* 4H-SiC, substitutional Sc impurity at the Si site adjacent to F at an interstitial site, 4H polytype, charge +1, spin 1/2, on the quasi-cubic site of Si, about Cs symmetry, nucleus: Si with 4 C at 1.84 to 1.97 Å and 1 Sc at 2.60 Å, 1.88 Å from the atom with the most spin: PBEsol on HSE06 geometries (remark: the isotropic part lacks core polarization) isotropic hyperfine constant a(²⁹Si) 11.0 MHz, b(²⁹Si) (A∥ = a + 2b) -0.91 MHz
* hydroxylated α-Al2O3(0001), with 5.1 terminal OH and 5.1 bridging OH per nm², surface O atom (bonded to 3 Al; accepting an H bond from O; 2.3 Å below the adsorbate-free surface's top heavy atom) beside intact adsorbed acetic acid, coverage 0.73 per nm²: r2SCAN ΔSCF on r2SCAN+rVV10 geometries (remark: a bond of the surface opens) BE(O 1s) relative to E_vac of the surface prior to adsorption (single-line experimental calibration) 536.40 eV, O 1s core-level shift with respect to the substrate line -0.12 eV, O 1s XPS shift due to initial-state effects, measured from the substrate's own peak -0.30 eV, ΔBE_final(O 1s) vs. substrate peak 0.18 eV
* HfO2/SiO2 on strained Si0.5Ge0.5(001) lattice-matched in plane to Si, O atom (bonded to 3 Hf at 1.95 to 2.23 Å; 0.1 Å into the amorphous SiO2 from the SiO2/HfO2 interface nearest the channel's lower face) in a stack: HSE (remark: one small model of the interface; the alloy is an ordered stand-in) ground-state IAO charge of O -0.72 e
* Ir (Fm-3m), Ti-H pair (Ti on Ir's site and interstitial H), 108-site supercell, 3.37 Å apart, sharing 3 host neighbours, H beside 6 Ir: r²SCAN minimum H-Ir distance 1.94 Å
* Co (P63/mmc), in shear on (0001) along [1-100], other stresses relaxed: GGA-PBEsol length of the most stretched Co–Co bond at 10.5% shear strain 2.661 Å, length of the most stretched Co–Co bond at 14% shear strain 2.801 Å
* the aqueous cleavage of the Si-O bond of Si(OH)3-OH by water (helped by NH3), 3 further explicit waters, etchant at 1 mol/L, associative path: LC-ωPBE-D3(BJ)/SMD//B3LYP-D4 (remark: this method missed its lab check) free energy of the pre-reaction complex with respect to the isolated reactants at 25 °C 20.7 kJ mol⁻¹, first transition-state free energy referenced to the reactants at infinite separation (silicon–oxygen bond formation, 25 °C) 63.3 kJ mol⁻¹, Gibbs energy change from the separated reactants to the first intermediate (adduct) at 25 °C 54.8 kJ mol⁻¹, ΔG(IM2) relative to isolated reactants (adduct, T = 25 °C) 44.5 kJ mol⁻¹, ΔG(separated reactants → adduct IM3) at 25 °C 55.2 kJ mol⁻¹, fourth transition-state free energy with respect to infinitely separated reactants (silicon–oxygen bond cleavage, 25 °C) 65.3 kJ mol⁻¹
* amorphous phase of In-Ga-Zn-O with 4:1:1 cation stoichiometry, O atom (bonded to 1 In and 3 Ga; 3.61 Å from the defect) at interstitial H (charge +1; as a hydroxyl; nearest metals Zn at 2.4 Å, Ga at 2.5 Å, In at 2.6 Å, In at 2.8 Å and In at 2.9 Å): r²SCAN (remark: such values missed their lab check; a learned potential made the glass) ¹⁷O quadrupole coupling C_Q (eQV_zz/h) -3.30 MHz, asymmetry parameter η of the electric field gradient tensor 0.85
* zinc blende SiGe (#216), substitutional P impurity at the Ge site adjacent to a substitutional P impurity at the Si site, an ordered alloy, charge +1, spin 1/2, about C3v symmetry, nucleus: Si with 1 P at 2.30 Å and 3 Ge at 2.40 to 2.42 Å, 4.03 Å from the atom with the most spin, mean of 3 alike: PBEsol on HSE06 geometries (remark: the isotropic part lacks core polarization) isotropic hyperfine constant a(²⁹Si) 3.49 MHz, b(²⁹Si) (A∥ = a + 2b) -0.92 MHz
* HfZrO4 (#7), substitutional Sr impurity at the Hf site adjacent to a substitutional Ti impurity at the Hf site, polar orthorhombic phase, Hf and Zr in alternate (001) planes, charge -1, spin 1/2, about C1 symmetry, nucleus: Zr with 7 O at 2.02 to 2.30 Å, 3.97 Å from the atom with the most spin: PBEsol on HSE06 geometries (remark: this charge is never the stable one; the isotropic part lacks core polarization) ⁹¹Zr dipolar hyperfine term T (A∥ = a_iso + 2T) -5.95 MHz
* In2O3 in the amorphous state, O atom (bonded to 4 In at 2.11 to 2.24 Å), non-defective cell, melt-quench realization 5: r²SCAN (remark: such values missed their lab check; a learned potential made the glass) ¹⁷O quadrupole coupling C_Q (eQV_zz/h) -2.10 MHz, asymmetry parameter η of the electric field gradient tensor 0.37
* interstitial Y in a-C:H (36 at.% H), in charge state +1, mean value across supercells: DD-PBE0 on r2SCAN geometries (remark: not checked against measurements; the glass is a bond-switching model; may be too low, as a lower state was found; a lower path may be missing; an electronic state is unsure) Em (10 Å, from lowest-energy site) 2.86 eV
* Mo (#229), pair of substitutional tungsten (replacing molybdenum) and interstitial oxygen atoms, 3.54 Å pair in a 108-site cell, 2 host atoms common to both first shells, O–Mo coordination number 6: r²SCAN minimum O-Mo distance 1.94 Å
* solid Ga2(NHtBu)2Cl4, molecular crystal, space group P21/c, 2 formula units per primitive cell: PBE0-D4//rev-vdW-DF2 (remark: the same calculation in rev-vdW-DF2 missed its lab check on differences between like compounds; melting and decomposition are ignored; this method overstates metal-organics' vapor pressures, on average over tenfold; a very soft mode may overstate the entropy and pressure) log10 of the vapor pressure in Pa at 100 °C 0.9
* N-doped antipolar Pbca Hf0.5Zr0.5O2 (3.12% of anion sites) with charge-compensating vacancies on 1.56% of the O sites, coherent with the (001) plane of the polar phase at 0% biaxial strain, in its own most stable orientation, one SQS supercell (Hf16Zr16O61N2): r2SCAN+rVV10 average volume per cation 33.56 Å³, (σxx + σyy)/2 with z along the plane normal, tensile positive 1.5 GPa
* w-Al0.75Sc0.25N with 2.08% As on the anion sublattice, cell and ions relaxed to zero stress, single Al36Sc12N47As SQS cell: HSE06 on r2SCAN+rVV10 geometries (remark: this method missed its lab check) calculated energy band gap (counting any defect levels) 3.85 eV
* HBr adsorbed on bare rutile-phase GeO2(110), coverage 0.93 per nm², reacted: split into Br (on Ge) and H (on O), 1 Br-H bond opened: HSE06-D3//r2SCAN+rVV10 (remark: not checked against measurements; depends on the slab's thickness) ΔE_ads, reactive, from the gas phase (exothermic < 0) -1.99 eV
* bare Ta(110), ordered monolayer of the thiol C11H24OS (R-SH → RS* + ½ H2, R = 11-hydroxyundecyl), 5.21 molecules per nm², 2 per cell: BEEF-vdW on rev-vdW-DF2 geometries (remark: this kind of calculation missed its lab check; such changes were mostly too negative) overlayer-induced change in work function ΔW -1.86 eV
* SrTiO3 in the amorphous state, reaction Sr-O + NH3 → Sr-NH2 + H-O of one molecule with one Sr-O bond, at one 2.41 Å bond chosen for a low-lying TS, where the attacked Sr has 7 O neighbors and the leaving O has 2 Ti and 1 Sr, at 106° and 159° to the bond: r2SCAN on r2SCAN+rVV10 geometries (remark: not checked against measurements; a learned potential made the glass; other bonds change too; the search is unsure in glasses with a metal) reactant complex energy with respect to the isolated molecule and the empty glass -0.05 eV
* the reactant complex of the gas-phase protolysis MoO2(acac)2 + CH3CH(CH3)OH → MoO2(CH3CH(CH3)O)(acac) + Hacac, singlet; Hacac: acetylacetone (enol), acac: acetylacetonate: PW6B95-D3(BJ)//ωB97X-D3(BJ) (remark: not checked against measurements) enthalpy change from the free reactants at 298 K -37.5 kJ mol⁻¹
* Cl on O's site in amorphous Ga-Zn oxide (Ga:Zn = 2:1), mean over sites: HSE06 (relaxed in HSE06) (remark: a learned potential made the glass; not checked against measurements; a lower hop is often missed; one hop doesn't show how mobile it is) lowest Cl hopping barrier, q = +1 1.75 eV
* t-phase HfO2 (P42/nmc) with 6.25 cation % Y filled layer by layer into adjacent cation planes stacked along [010] of the polar phase and compensating vacancies at 1.56% of the O positions, fully relaxed Hf30Y2O63 supercell: DFT-LDA (remark: the same calculation in r2SCAN+rVV10 missed its lab check; the tetragonal cell is distorted, and is tetragonal only on average; the cell is held, and may deform if free; functionals disagree widely) orientationally averaged static dielectric constant, clamped cell 48.2, minimum principal static dielectric constant (clamped, constant strain) 20.9, middle eigenvalue of the static dielectric tensor at fixed strain 55.1, largest principal static dielectric constant at fixed strain 68.7
* gaseous Sc(OH)(OEt)2, name: diethoxo(hydroxo)scandium: r2SCAN-D4//ωB97X-D3(BJ) (remark: not checked against measurements) IE_v 8.65 eV, adiabatic IP 8.47 eV, adiabatic electron affinity (AEA) 0.39 eV, vertical detachment energy (VDE) of the anion 0.61 eV
* P-4m2 Si3Ge with 7.5×10²⁰ V atoms/cm³ occupying 2.08% of the Si positions, ordered alloy, periodic neutral dopants, 2Si+2Ge neighbor site, undoped r2SCAN lattice parameters, site sym. mm2, w/o SOC: TASK on r2SCAN geometries (remark: not checked against measurements; another form is close in energy, and other methods may prefer it) calculated Eg(doped) − Eg(undoped), taken between host-like band edges 0.243 eV
* adsorbate-free monoclinic ZrO2(-111) surface, ordered monolayer of the amine C6H7N (R-NH2 → RNH2*, R = phenyl), surface density 4.51 molecules per nm², 2 in each cell: rev-vdW-DF2 (remark: this kind of calculation missed its lab check; such changes were mostly too negative) vacuum level shift ΔE_vac on coating, excluding band bending -1.62 eV